RuCaN3 in P2/m; r2SCAN; principal EFG component V_zz at the Ca site 1.06 ×10²¹ V/m²; asymmetry parameter of the electric field gradient at Ca 0.22; absolute value of eQV_zz/h at the calcium nucleus 1.05 MHz; frequency of the uppermost Ca NQR line 0.223 MHz; principal EFG component V_zz at the Ru site -9.57 ×10²¹ V/m²; asymmetry parameter of the electric field gradient at Ru 0.32
Cd2Ba2As2O in P63/mmc; r2SCAN+rVV10; shortest Cd–O distance 2.28 Å; shortest Ba–O distance 2.61 Å; shortest Cd–As distance 2.69 Å; shortest Ba–As distance 3.34 Å
Zr2Ag3Al2 in Cmmm; r2SCAN; plasma frequency ω_p 3.60 eV; √⟨v_F²⟩ 4.63 ×10⁵ m/s; resistivity–mean free path product (ρλ) 19.0 ×10⁻¹⁶ Ω m²; lowest plasma frequency ω_p 2.56 eV; plasma frequency along the direction where it is highest 4.14 eV; resistivity–mean free path product along the best axis 14.5 ×10⁻¹⁶ Ω m²
CrInNa2F8 in Cmmm; HSE06; calculated E_gap 5.24 eV
CsTl2Br2Cl in I4/mmm; r2SCAN+rVV10; effective mass of conduction electrons within the a–b plane 0.37 m0; electron m* (∥ c) 12 m0
ReDyB4 in Pbam; r2SCAN; mean Bader atomic volume of dysprosium 13.5 Å³; mean Bader atomic volume of rhenium 14.5 Å³; mean Bader atomic volume of boron 8.5 Å³
PtPd4Sc in Cmmm; r2SCAN; spectral width of the hyperbolic regime 0.00 eV; average interband contribution to Im(ε) in the 800–2500 nm range 44
SnNi4Ca2Si in P-3m1; r2SCAN; Re(ε) at 633 nm -1.9; dielectric loss factor ε″ at 633 nm wavelength 9.9
Np3LiNa2Se6 in C2/m; r2SCAN+rVV10 shifted to the HSE06 gap; refractive index (589 nm, nearly ⊥ ab plane) 2.51; refractive index at 589 nm for light polarized at 44° to a 3.38; index of refraction at 589 nm along a principal axis tilted 45° from b 3.36
Al2Ga9Mg in P4/mmm; r2SCAN; V/N 17.4 Å³/atom
Ga5ZnY2 in I4mm; r2SCAN; electronic density of states at the Fermi level N(E_F) 0.29 per eV per atom
Au5Cu3 in P4/mmm; r2SCAN; formation enthalpy -0.05 eV atom⁻¹